Compound & Space group & Functional & Voigt–Reuss–Hill shear modulus [GPa] & E_VRH [GPa] \\
\hline
orthorhombic In₃AlSbN₃ & Pmm2 & PET-MAD-S 1.6 (machine-learned potential) & 41.26 & 109.1 \\